RPBE gives CrB-type scandium monosilicide (space group Cmcm, #63) (remark: not checked against measurements) an electron-phonon coupling strength λ of 0.231, a transport e-ph coupling strength in the a direction, λ_tr,a of 0.251, a λ_tr along the b axis of 0.236, a transport electron-phonon coupling strength λ_tr for current along c of 0.272 and a logarithmic average phonon frequency ω_log of 26.9 meV.
DFT (r2SCAN) gives ZrSi2-type hafnium disilicide (remark: not checked against measurements) an electron-phonon coupling strength λ of 0.253, a transport e-ph coupling strength in the a direction, λ_tr,a of 0.252, a λ_tr along the b axis of 0.253, a transport electron-phonon coupling strength λ_tr for current along c of 0.246 and a logarithmic average phonon frequency ω_log of 23.9 meV.
RPBE predicts that LuPdIn (space group P-62m) (remark: not checked against measurements) has an electron-phonon coupling strength λ of 0.532, a transport e-ph coupling strength in the a direction, λ_tr,a of 0.522, a transport electron-phonon coupling strength λ_tr for current along c of 0.596 and a logarithmic average phonon frequency ω_log of 8.53 meV.
RPBE gives β-lithium aluminide (remark: not checked against measurements) an electron-phonon coupling strength λ of 0.277, a transport EPC constant λ_tr of 0.309 and a logarithmic average phonon frequency ω_log of 19.3 meV.
RPBE gives L10 CdPd (remark: not checked against measurements) an electron-phonon coupling strength λ of 0.144, a transport e-ph coupling strength in the a direction, λ_tr,a of 0.156, a transport electron-phonon coupling strength λ_tr for current along c of 0.143 and a logarithmic average phonon frequency ω_log of 10.7 meV.
DFT (r2SCAN) gives ZrNi2Si2 (space group I4/mmm) (remark: not checked against measurements) an electron-phonon coupling strength λ of 0.299, a transport e-ph coupling strength in the a direction, λ_tr,a of 0.326, a transport electron-phonon coupling strength λ_tr for current along c of 0.334 and a logarithmic average phonon frequency ω_log of 21.5 meV.
RPBE predicts that L21 MgNi₂Sn (remark: not checked against measurements) has an electron-phonon coupling strength λ of 0.339, a transport EPC constant λ_tr of 0.379 and a logarithmic average phonon frequency ω_log of 11.7 meV.
RPBE predicts that beta-tungsten monoboride (remark: not checked against measurements) has an electron-phonon coupling strength λ of 0.700, a transport e-ph coupling strength in the a direction, λ_tr,a of 0.740, a λ_tr along the b axis of 0.678, a transport electron-phonon coupling strength λ_tr for current along c of 0.782 and a logarithmic average phonon frequency ω_log of 21.9 meV.
DFT (PBEsol) gives CsCl-type ruthenium monosilicide (space group Pm3̄m, #221) (remark: not checked against measurements) an electron-phonon coupling strength λ of 0.136, a transport EPC constant λ_tr of 0.135 and a logarithmic average phonon frequency ω_log of 19.8 meV.
DFT (PBEsol) predicts that B2 GaRu (remark: not checked against measurements) has an electron-phonon coupling strength λ of 0.556, a transport EPC constant λ_tr of 0.646 and a logarithmic average phonon frequency ω_log of 14.6 meV.
DFT (PBEsol) gives nickel monoboride (space group Cmcm, #63) (remark: not checked against measurements) an electron-phonon coupling strength λ of 0.223, a transport e-ph coupling strength in the a direction, λ_tr,a of 0.239, a λ_tr along the b axis of 0.268, a transport electron-phonon coupling strength λ_tr for current along c of 0.282 and a logarithmic average phonon frequency ω_log of 31.8 meV.
RPBE gives LaPt (space group Cmcm, #63) (remark: not checked against measurements) an electron-phonon coupling strength λ of 0.377, a transport e-ph coupling strength in the a direction, λ_tr,a of 0.366, a λ_tr along the b axis of 0.360, a transport electron-phonon coupling strength λ_tr for current along c of 0.353 and a logarithmic average phonon frequency ω_log of 8.08 meV.
RPBE predicts that Al₂LiRh (space group Fm3̄m, #225) (remark: not checked against measurements) has an electron-phonon coupling strength λ of 0.403, a transport EPC constant λ_tr of 0.418 and a logarithmic average phonon frequency ω_log of 18.7 meV.
RPBE predicts that breithauptite (NiSb) (space group P63/mmc) (remark: not checked against measurements) has an electron-phonon coupling strength λ of 0.321, a transport e-ph coupling strength in the a direction, λ_tr,a of 0.349, a transport electron-phonon coupling strength λ_tr for current along c of 0.394 and a logarithmic average phonon frequency ω_log of 13.0 meV.
DFT (r2SCAN) gives bcc niobium metal (remark: not checked against measurements; the phonons aren't converged) an electron-phonon coupling strength λ of 1.67, a transport EPC constant λ_tr of 1.49 and a logarithmic average phonon frequency ω_log of 10.3 meV. Measurements on it find an electron–phonon coupling constant of 0.98 (tunnelling).
DFT (PBEsol) gives CsCl-type AgLi (space group Pm3̄m, #221) (remark: not checked against measurements) an electron-phonon coupling strength λ of 0.389, a transport EPC constant λ_tr of 0.386 and a logarithmic average phonon frequency ω_log of 8.30 meV.
DFT (r2SCAN) predicts that MgAg2Zn (space group Fm-3m) (remark: not checked against measurements) has an electron-phonon coupling strength λ of 0.320, a transport EPC constant λ_tr of 0.329 and a logarithmic average phonon frequency ω_log of 10.6 meV.
DFT (r2SCAN) gives LiPd (space group P-6m2) (remark: not checked against measurements) an electron-phonon coupling strength λ of 0.113, a transport e-ph coupling strength in the a direction, λ_tr,a of 0.0990, a transport electron-phonon coupling strength λ_tr for current along c of 0.105 and a logarithmic average phonon frequency ω_log of 16.4 meV.
RPBE predicts that Ti3AlC2 (space group P63/mmc) (remark: not checked against measurements) has an electron-phonon coupling strength λ of 0.193, a transport e-ph coupling strength in the a direction, λ_tr,a of 0.203, a transport electron-phonon coupling strength λ_tr for current along c of 0.198 and a logarithmic average phonon frequency ω_log of 35.3 meV.
r2SCAN with spin–orbit coupling predicts that MoP (space group P-6m2) (remark: not checked against measurements) has an electron-phonon coupling strength λ of 0.282, a transport e-ph coupling strength in the a direction, λ_tr,a of 0.326, a transport electron-phonon coupling strength λ_tr for current along c of 0.356 and a logarithmic average phonon frequency ω_log of 28.8 meV.
DFT (r2SCAN) predicts that epsilon-Au₃In (cell chosen so that a < b) (remark: not checked against measurements) has an electron-phonon coupling strength λ of 0.608, a transport e-ph coupling strength in the a direction, λ_tr,a of 0.650, a λ_tr along the b axis of 0.696, a transport electron-phonon coupling strength λ_tr for current along c of 0.633 and a logarithmic average phonon frequency ω_log of 5.64 meV.
DFT (PBEsol) predicts that B20 CoSi (space group P213) (remark: not checked against measurements) has an electron-phonon coupling strength λ of 0.0930, a transport EPC constant λ_tr of 0.0870 and a logarithmic average phonon frequency ω_log of 30.3 meV.
DFT (r2SCAN) gives LuSi (space group Cmcm) (remark: not checked against measurements) an electron-phonon coupling strength λ of 0.272, a transport e-ph coupling strength in the a direction, λ_tr,a of 0.288, a λ_tr along the b axis of 0.277, a transport electron-phonon coupling strength λ_tr for current along c of 0.329 and a logarithmic average phonon frequency ω_log of 19.6 meV.
r2SCAN with spin–orbit coupling gives A15 Mo₃Sn (space group Pm3̄n, #223) (remark: not checked against measurements) an electron-phonon coupling strength λ of 0.474, a transport EPC constant λ_tr of 0.463 and a logarithmic average phonon frequency ω_log of 20.4 meV.
r2SCAN with spin–orbit coupling gives LuOs₂Si₂ (space group I4/mmm, #139) (remark: not checked against measurements) an electron-phonon coupling strength λ of 0.425, a transport e-ph coupling strength in the a direction, λ_tr,a of 0.451, a transport electron-phonon coupling strength λ_tr for current along c of 0.467 and a logarithmic average phonon frequency ω_log of 15.4 meV.
DFT (r2SCAN) predicts that Al₃Cu₂ (space group P3̄m1, #164) (remark: not checked against measurements) has an electron-phonon coupling strength λ of 0.230, a transport e-ph coupling strength in the a direction, λ_tr,a of 0.233, a transport electron-phonon coupling strength λ_tr for current along c of 0.237 and a logarithmic average phonon frequency ω_log of 22.0 meV.
RPBE predicts that fcc metallic rhodium (remark: not checked against measurements) has an electron-phonon coupling strength λ of 0.400, a transport EPC constant λ_tr of 0.425 and a logarithmic average phonon frequency ω_log of 20.0 meV. As measured, it has an electron–phonon coupling constant of 0.27 (empirical, from tunnelling, Tc and specific heat).
DFT (PBEsol) gives hexagonal WC (space group P-6m2) (remark: not checked against measurements) an electron-phonon coupling strength λ of 0.152, a transport e-ph coupling strength in the a direction, λ_tr,a of 0.158, a transport electron-phonon coupling strength λ_tr for current along c of 0.152 and a logarithmic average phonon frequency ω_log of 42.0 meV.
DFT (r2SCAN) gives Ag₂GeLi (space group Fm3̄m, #225) (remark: not checked against measurements; the phonons aren't converged) an electron-phonon coupling strength λ of 0.533, a transport EPC constant λ_tr of 0.531 and a logarithmic average phonon frequency ω_log of 7.71 meV.
DFT (r2SCAN) predicts that CrB-type tantalum monoboride (remark: not checked against measurements) has an electron-phonon coupling strength λ of 0.253, a transport e-ph coupling strength in the a direction, λ_tr,a of 0.246, a λ_tr along the b axis of 0.254, a transport electron-phonon coupling strength λ_tr for current along c of 0.247 and a logarithmic average phonon frequency ω_log of 29.2 meV.
DFT (r2SCAN) predicts that CuBe (space group Pm-3m) (remark: not checked against measurements) has an electron-phonon coupling strength λ of 0.326, a transport EPC constant λ_tr of 0.366 and a logarithmic average phonon frequency ω_log of 29.2 meV.
RPBE predicts that Ca₂GePd₃ (space group R3̄m, #166) (remark: not checked against measurements) has an electron-phonon coupling strength λ of 0.201, a transport e-ph coupling strength in the a direction, λ_tr,a of 0.194, a transport electron-phonon coupling strength λ_tr for current along c of 0.218 and a logarithmic average phonon frequency ω_log of 12.5 meV.